harmonic transition-state theory on RPBE//rev-vdW-DF2 predicts that the reaction ScCp2Cl* → ScCpCl* + (Cp)* on Al/Sc-terminated Al3Sc(111) precovered with 2.5 (Cp) per nm² (lateral cell area: 2.03 nm²) (remark: an adsorbed state may be short-lived; the path may rise further; a lower path may have been missed; only an estimate, as no saddle converged; may be too fast, as any rise to the separated fragments isn't counted; DFT didn't follow the whole path) has a log10 of the forward rate constant in s⁻¹ (200 °C) of -6.8, a log10 of the forward rate constant in s⁻¹ (300 °C) of -3.3 and a log10 of the forward rate constant in s⁻¹ (400 °C) of -0.9.
harmonic transition-state theory on optB88-vdW//rev-vdW-DF2 gives isomerization of the cyclic adsorbate cyclo[C(O)CCHCHCCCH2CH2]* to ring-opened CHCHCC(O)CH2CH2CC* on Ir(100) (remark: the same calculation in rev-vdW-DF2 missed its lab check on barriers) a log10 of the forward rate constant in s⁻¹ (200 °C) of 4.6, a log10 of the forward rate constant in s⁻¹ (300 °C) of 6.1, a log10 of the forward rate constant in s⁻¹ (400 °C) of 7.2 and a log10 of the backward rate constant in s⁻¹ (300 °C) of -0.5.
harmonic transition-state theory on rev-vdW-DF2 gives the reaction Ru(cod)(CO)3* → Ru(cod)(CO)2* + CO* on Ru(0001) precovered with 1.3 cod per nm² (1.59 nm² cell, cod: 1,5-cyclooctadiene) (remark: this method missed its lab check on clean surfaces' barriers; an adsorbed state may be short-lived; no saddle, as the path falls straight to the products; may be too fast, as any rise to the separated fragments isn't counted) a log10 of the forward rate constant in s⁻¹ (200 °C) of 13.0, a log10 of the forward rate constant in s⁻¹ (300 °C) of 13.1 and a log10 of the forward rate constant in s⁻¹ (400 °C) of 13.1.
harmonic transition-state theory on RPBE//rev-vdW-DF2 predicts that the reaction Ti(CH3)2Cp2* → Ti(CH2)(CH3)Cp2* + H* on Si/Ti-terminated Ti5Si3(0001) (remark: the program warned about an electronic state; only an estimate, as no saddle converged) has a log10 of the forward rate constant in s⁻¹ (200 °C) of 2.0, a log10 of the forward rate constant in s⁻¹ (300 °C) of 3.9, a log10 of the forward rate constant in s⁻¹ (400 °C) of 5.3 and a log10 of the reaction probability per collision from the gas (300 °C) of -13.0.
harmonic transition-state theory on rev-vdW-DF2 gives the decomposition step of surface-bound cyclic CH2CH2CH2CH2CHCH to cyclic CH2CH2CH2CHCHCH plus adsorbed H on Pt(111) (remark: this method missed its lab check on barriers) a log10 of the forward rate constant in s⁻¹ (200 °C) of 7.9, a log10 of the forward rate constant in s⁻¹ (300 °C) of 8.7, a log10 of the forward rate constant in s⁻¹ (400 °C) of 9.3, a log10 of the backward rate constant in s⁻¹ (300 °C, per site at unit coverages) of 4.7 and a log10 of the reaction probability per collision from the gas (300 °C) of 0.0.
harmonic transition-state theory on optB88-vdW//rev-vdW-DF2 gives the reaction Cu(Cp)* + H* → Cu* + CpH* on Al/Cu-terminated θ-CuAl2(101) (remark: the same calculation in rev-vdW-DF2 missed its lab check on barriers; the saddle is only one stage's, and another may be higher; DFT didn't follow the whole path) a log10 of the forward rate constant in s⁻¹ (200 °C, per site at unit coverages) of 3.4, a log10 of the forward rate constant in s⁻¹ (300 °C, per site at unit coverages) of 5.1, a log10 of the forward rate constant in s⁻¹ (400 °C, per site at unit coverages) of 6.4 and a log10 of the backward rate constant in s⁻¹ (300 °C, per site at unit coverages) of 11.0.
harmonic transition-state theory on rev-vdW-DF2 gives the reaction Rh(EtCp)(cod)* → Rh(cod)* + (EtCp)* on Rh(100) (cod: 1,5-cyclooctadiene) (remark: this method missed its lab check on barriers; an adsorbed state has a lower form, perhaps behind a barrier; only an estimate, as no saddle converged) a log10 of the forward rate constant in s⁻¹ (200 °C) of 9.0, a log10 of the forward rate constant in s⁻¹ (300 °C) of 9.5 and a log10 of the forward rate constant in s⁻¹ (400 °C) of 10.0.
harmonic transition-state theory on RPBE//rev-vdW-DF2 gives the reaction RuCl(CO)3* → RuCl(CO)2* + CO* on Al/Ru-terminated RuAl(110) a log10 of the forward rate constant in s⁻¹ (200 °C) of 13.0, a log10 of the forward rate constant in s⁻¹ (300 °C) of 13.1, a log10 of the forward rate constant in s⁻¹ (400 °C) of 13.1 and a log10 of the backward rate constant in s⁻¹ (300 °C, per site at unit coverages) of 7.4.
harmonic transition-state theory on RPBE//rev-vdW-DF2 gives dissociation of adsorbed W(CH3)6 into adsorbed W(CH3)5 and CH3 on the Si-terminated (112) surface of tetragonal WSi2 carrying 4.8 I atoms per nm² (lateral cell area: 1.24 nm²) (remark: the barrier may be too high, as the path starts above the reactants' lowest state; the surface itself rearranges; the layer rearranges into a higher form than its reference, and a lower one may exist; the path may rise further; only an estimate, as no saddle converged; may be too fast, as any rise to the separated fragments isn't counted; the reactant is unbound in this method, so this means little) a log10 of the forward rate constant in s⁻¹ (200 °C) of -9.3, a log10 of the forward rate constant in s⁻¹ (300 °C) of -5.6 and a log10 of the forward rate constant in s⁻¹ (400 °C) of -3.0.
harmonic transition-state theory on r2SCAN+rVV10//rev-vdW-DF2 predicts that the elementary step CH2C(CH2)NH* → CH2C(CH2)N* + H* at the Hf/N-terminated (100) surface of HfN (remark: the same calculation in rev-vdW-DF2 missed its lab check on barriers) has a log10 of the forward rate constant in s⁻¹ (200 °C) of -1.3, a log10 of the forward rate constant in s⁻¹ (300 °C) of 1.2, a log10 of the forward rate constant in s⁻¹ (400 °C) of 3.0 and a log10 of the backward rate constant in s⁻¹ (300 °C, per site at unit coverages) of -0.6.
harmonic transition-state theory on optB88-vdW//rev-vdW-DF2 predicts that the reaction N(CH3)2* → CH3NCH2* + H* on Si-terminated Mo3Si(110) precovered with 8.9 C per nm² (1.35 nm² cell) (remark: the same calculation in rev-vdW-DF2 missed its lab check on clean surfaces' barriers; the surface itself rearranges; the barrier may be too high, as the path starts above the reactants' lowest state; the layer rearranges into a higher form than its reference, and a lower one may exist; may include a further rebuilding of the surface) has a log10 of the forward rate constant in s⁻¹ (200 °C) of -3.1, a log10 of the forward rate constant in s⁻¹ (300 °C) of -0.4, a log10 of the forward rate constant in s⁻¹ (400 °C) of 1.5 and a log10 of the backward rate constant in s⁻¹ (300 °C, per site at unit coverages) of 3.3.
harmonic transition-state theory on rev-vdW-DF2 gives the elementary step Ni(cyclo[CCHCHCHCH])* → Ni* + cyclo[CCHCHCHCH]* over NiAl(100) with Al termination (remark: this method missed its lab check on barriers; the saddle has no imaginary mode on a rigid slab) a log10 of the forward rate constant in s⁻¹ (200 °C) of 8.2, a log10 of the forward rate constant in s⁻¹ (300 °C) of 9.1, a log10 of the forward rate constant in s⁻¹ (400 °C) of 9.8 and a log10 of the backward rate constant in s⁻¹ (300 °C, per site at unit coverages) of 9.6.
harmonic transition-state theory on rev-vdW-DF2 gives the reaction ZrCp2Cl2* + H* → ZrCp2Cl* + HCl* on Al-terminated D023-ZrAl3(110) (remark: this method missed its lab check on barriers; the path's real top is probably higher; only an estimate, as no saddle converged) a log10 of the forward rate constant in s⁻¹ (200 °C, per site at unit coverages) of -3.8, a log10 of the forward rate constant in s⁻¹ (300 °C, per site at unit coverages) of -0.8, a log10 of the forward rate constant in s⁻¹ (400 °C, per site at unit coverages) of 1.3 and a log10 of the backward rate constant in s⁻¹ (300 °C, per site at unit coverages) of 9.2.
harmonic transition-state theory on rev-vdW-DF2 gives splitting of Al(CH3)3Cl* into co-products Al(CH3)2Cl* and CH3* on the (321) face of molybdenum (remark: this method missed its lab check on barriers; no saddle, as the path falls straight to the products; further bonds break past the saddle) a log10 of the forward rate constant in s⁻¹ (200 °C) of 12.3, a log10 of the forward rate constant in s⁻¹ (300 °C) of 12.2, a log10 of the forward rate constant in s⁻¹ (400 °C) of 12.2 and a log10 of the backward rate constant in s⁻¹ (300 °C, per site at unit coverages) of -0.1.
harmonic transition-state theory on r2SCAN+rVV10//rev-vdW-DF2 predicts that the reaction Sc(CH3C(O)CHC(CH2)O)(acac)2* → Sc(acac)2* + CH3C(O)CHC(CH2)O* on Sc/Si-terminated ScSi(010) (axes c < a < b) (acac: acetylacetonate) (remark: the same calculation in rev-vdW-DF2 missed its lab check on barriers; the saddle has no imaginary mode on a rigid slab) has a log10 of the forward rate constant in s⁻¹ (200 °C) of 2.7, a log10 of the forward rate constant in s⁻¹ (300 °C) of 4.5, a log10 of the forward rate constant in s⁻¹ (400 °C) of 5.7 and a log10 of the backward rate constant in s⁻¹ (300 °C, per site at unit coverages) of -3.6.
harmonic transition-state theory on rev-vdW-DF2 predicts that the reaction NiCp(NO)* → Ni(NO)* + (Cp)* on Ni/Si-terminated NiSi(111) precovered with 7.8 Ni per nm² (lateral cell area: 1.16 nm²) (remark: this method missed its lab check on clean surfaces' barriers; may be too fast, as any rise to the separated fragments isn't counted) has a log10 of the forward rate constant in s⁻¹ (200 °C) of 7.6, a log10 of the forward rate constant in s⁻¹ (300 °C) of 8.5, a log10 of the forward rate constant in s⁻¹ (400 °C) of 9.2 and a log10 of the reaction probability per collision from the gas (300 °C) of 0.0.
harmonic transition-state theory on optB88-vdW//rev-vdW-DF2 gives Al–acac bond scission in Al(acac)(CH3)2* yielding Al(CH3)2* + acac* on Al-terminated Ni2Al3(10-11) (acac: acetylacetonate) (remark: the same calculation in rev-vdW-DF2 missed its lab check on barriers; DFT didn't follow the whole path) a log10 of the forward rate constant in s⁻¹ (200 °C) of 1.8, a log10 of the forward rate constant in s⁻¹ (300 °C) of 4.0, a log10 of the forward rate constant in s⁻¹ (400 °C) of 5.6, a log10 of the backward rate constant in s⁻¹ (300 °C, per site at unit coverages) of 8.9 and a log10 of the reaction probability per collision from the gas (300 °C) of 0.0.
harmonic transition-state theory on rev-vdW-DF2 gives SiH3CH3(a) → CH3(a) + SiH3(a) on Si-terminated CoSi2(111) with 1.8 adsorbed PF3 per nm² (lateral cell area: 1.12 nm²) (remark: this method missed its lab check on clean surfaces' barriers) a log10 of the forward rate constant in s⁻¹ (200 °C) of -5.6, a log10 of the forward rate constant in s⁻¹ (300 °C) of -2.6, a log10 of the forward rate constant in s⁻¹ (400 °C) of -0.5, a log10 of the backward rate constant in s⁻¹ (300 °C, per site at unit coverages) of -6.5 and a log10 of the reaction probability per collision from the gas (300 °C, if the layer doesn't block it) of -14.7.
harmonic transition-state theory on RPBE//rev-vdW-DF2 predicts that the reaction MoI2* → MoI* + I* on Mo/Si-terminated tetragonal MoSi2(110) (remark: the saddle has no imaginary mode on a rigid slab) has a log10 of the forward rate constant in s⁻¹ (200 °C) of 4.4, a log10 of the forward rate constant in s⁻¹ (300 °C) of 5.8, a log10 of the forward rate constant in s⁻¹ (400 °C) of 6.8 and a log10 of the backward rate constant in s⁻¹ (300 °C, per site at unit coverages) of 10.9.
harmonic transition-state theory on optB88-vdW//rev-vdW-DF2 predicts that the reaction Si3H8* → SiH3SiH2* + SiH3* on Si-terminated C54-TiSi2(111) precovered with 15.4 F per nm² (lateral cell area: 1.36 nm²) (remark: the same calculation in rev-vdW-DF2 missed its lab check on clean surfaces' barriers; the surface itself rearranges; the layer rearranges into a lower form than its reference; an adsorbed state may be short-lived; it may split as it lands; the layer has a lower arrangement that the search missed; counts from the reactant's rearranged layer; the top may be too high, as its layer is in a higher form than the reactant's; may include a further rebuilding of the surface; only an estimate, as no saddle converged) has a log10 of the forward rate constant in s⁻¹ (200 °C) of -21.3, a log10 of the forward rate constant in s⁻¹ (300 °C) of -15.8 and a log10 of the forward rate constant in s⁻¹ (400 °C) of -12.0.
harmonic transition-state theory on RPBE//rev-vdW-DF2 gives the reaction [CH3][N]1[Si]2[N]([CH3])[C]12[CH3]* → cyclo[C(CH3)N(CH3)SiN(CH3)]* on Co(0001) (remark: an earlier saddle may be higher; further bonds break past the saddle) a log10 of the forward rate constant in s⁻¹ (200 °C) of -8.2, a log10 of the forward rate constant in s⁻¹ (300 °C) of -5.2, a log10 of the forward rate constant in s⁻¹ (400 °C) of -3.0 and a log10 of the backward rate constant in s⁻¹ (300 °C) of 10.3.